With HSE06, we obtain for a near-interface Si vacancy, SiO2 on relaxed (001) Si0.5Ge0.5 (at a depth of 3.3 Å in the Si0.5Ge0.5 from interface 2, with 2 Ge + 2 Si as nearest neighbors) (remark: one site in one model; a nearby site is lower; a lower state of another sort isn't counted; this method missed its lab check) an E(-1/-2) − EV, with EV of Si0.5Ge0.5 of 0.80 eV, an E_CBM(Si0.5Ge0.5) − ε(-1/-2) of 0.13 eV, a thermodynamic charge-state transition energy (-1/-2) measured from the valence band top of amorphous SiO2 of 5.06 eV and a (-1/-2) charge transition level below the CBM of amorphous SiO2 of 2.41 eV.